- intermediate of the gas-phase silylation Ir(acac)(cod) + SiH4 → Ir(SiH3)(cod) + Hacac, singlet, whose only reacting bonds are the old Ir-O and the new Ir-Si; Hacac: acetylacetone (enol), acac: acetylacetonate, cod: 1,5-cyclooctadiene: r²SCAN-D4//ωB97X-D3(BJ) (remark: not checked against measurements) H − H(separated reactants) at 298 K -34.8 kJ/mol
- reactant complex of the gas-phase protolysis Cu(iPr-amd) + CH3OH → Cu(CH3O) + HiPr-amd, singlet; HiPr-amd: N,N'-diisopropylacetamidine, iPr-amd: N,N'-diisopropylacetamidinate: r²SCAN-D4//ωB97X-D3(BJ) (remark: not checked against measurements) H − H(separated reactants) at 298 K -105.5 kJ/mol
- product complex of the vapor-phase ligand redistribution MoO2Cl2 + AlH3 → MoH(O)2Cl + AlH2Cl, calculated as a singlet: r²SCAN-D4//ωB97X-D3(BJ) (remark: not checked against measurements) H − H(separated reactants) at 298 K -142.1 kJ/mol
- pre-reactive complex for the silylation reaction ScBr3 + SiH4 → Sc(SiH3)Br2 + HBr in the gas phase, calculated as a singlet: PW6B95-D3(BJ)//ωB97X-D3(BJ) (remark: not checked against measurements) H − H(separated reactants) at 298 K -42.7 kJ/mol
- reactant complex of the gas-phase reaction Al(CH3CH(CH3)O)(CH3)2 + Si(NH2)(OSiH3)3 → Al(NHSi(OSiH3)3)(CH3)2 + CH3CH(CH3)OH, singlet; second reactant: a molecular model of an amino group on oxide; surface modeled: silicon oxynitride: r²SCAN-D4//ωB97X-D3(BJ) (remark: not checked against measurements) H − H(separated reactants) at 298 K -110.0 kJ/mol
- intermediate of the gas-phase reaction SiCl3(CH2CH2CH3) + Si(NH2)4 → SiCl2(NH2)(CH2CH2CH3) + SiCl(NH2)3, singlet, whose only reacting bonds are the old Si-N and the new Si-N, off the path; second reactant: a molecular model of an amino group; surface modeled: silicon nitride: PW6B95-D3(BJ)//ωB97X-D3(BJ) (remark: not checked against measurements) H − H(separated reactants) at 298 K 1.0 kJ/mol
- the product complex of the gas-phase ligand exchange Ni(CH2CHCH2)Cp + SiH2Cl2 → NiCpCl + SiH2ClCH2CHCH2, singlet: ωB97M-V//ωB97X-D3(BJ) (remark: not checked against measurements) H − H(separated reactants) at 298 K -23.1 kJ/mol
- reactant complex of the gas-phase reaction Al(CH3CH(CH3)O)(CH3)2 + Si(CH3)(OSiH3)3 → Al(CH3)3 + Si(OSiH3)3(OCH(CH3)2), singlet; second reactant: a molecular model of a methyl; surface modeled: a low-k organosilicate: ωB97M-V//ωB97X-D3(BJ) (remark: not checked against measurements) H − H(separated reactants) at 298 K -92.3 kJ/mol
- intermediate of the gas-phase ligand exchange NbF5 + Al(N(CH3)2)3 → Nb(N(CH3)2)F4 + Al(N(CH3)2)2F, singlet spin state, old bonds retained alongside the new: r²SCAN-D4//ωB97X-D3(BJ) (remark: not checked against measurements) H − H(separated reactants) at 298 K -172.2 kJ/mol
- intermediate of the gas-phase silylation Ir(acac)(CO)2 + SiH2Cl2 → Ir(SiHCl2)(CO)2 + Hacac, singlet, whose only reacting bonds are the old Ir-O and the new Ir-Si; Hacac: acetylacetone (enol), acac: acetylacetonate: PW6B95-D3(BJ)//ωB97X-D3(BJ) (remark: not checked against measurements) H − H(separated reactants) at 298 K -40.9 kJ/mol
- reactant complex of the gas-phase reaction Hf(CH3O)3Cp + SiH3OH → Hf(OSiH3)(CH3O)2Cp + CH3OH, singlet; second reactant: a molecular model of a lone silanol, in its smallest model; surface modeled: silica: PW6B95-D3(BJ)//ωB97X-D3(BJ) (remark: not checked against measurements) H − H(separated reactants) at 298 K -48.4 kJ/mol
- reactant complex of the gas-phase addition Mo((CH3)3CN)2(N(CH3)2)2 + H2O → Mo((CH3)3CNH)((CH3)3CN)(N(CH3)2)2(OH), calculated as a singlet: PBE0-D3(BJ)//ωB97X-D3(BJ) (remark: not checked against measurements) H − H(separated reactants) at 298 K -23.9 kJ/mol
- an intermediate of the gas-phase ligand exchange Cu(iPr-amd) + BH3 → CuH + BH2N(C(CH3)(NCH(CH3)2))(CH(CH3)2), singlet, with both the old and the new bonds; iPr-amd: N,N'-diisopropylacetamidinate: PW6B95-D3(BJ)//ωB97X-D3(BJ) (remark: not checked against measurements) H − H(separated reactants) at 298 K -257.3 kJ/mol
- the reactant complex of the gas-phase protolysis MoOCl4 + CH3OH → MoO(CH3O)Cl3 + HCl, singlet: r²SCAN-D4//ωB97X-D3(BJ) (remark: not checked against measurements) H − H(separated reactants) at 298 K -62.7 kJ/mol
- pre-reaction complex of the gas-phase oxidative addition PtCl2(CO) + CH3CH2I → Pt(C2H5)Cl2I(CO), calculated as a singlet: PW6B95-D3(BJ)//ωB97X-D3(BJ) (remark: not checked against measurements) H − H(separated reactants) at 298 K -128.1 kJ/mol
- intermediate of the gas-phase oxidative addition Ir(MeCp) + CH4 → IrH(MeCp)(CH3), spin multiplicity 3, containing both old and new bonds: r²SCAN-D4//ωB97X-D3(BJ) (remark: not checked against measurements; strong spin-orbit coupling is left out) H − H(separated reactants) at 298 K -76.2 kJ/mol